Calculated properties

[WC] zinc-blende boron monophosphide, +0.75% uniaxial strain along [111]: E_strain = 0.813 meV atom⁻¹, uniaxial stress (+ tensile, − compressive) = 2.934 GPa